{"compound": "TaTe₂", "system": "free-standing 2D crystal", "method": "PET-OMat-S (machine-learned potential)", "formation energy [eV per atom]": -0.3}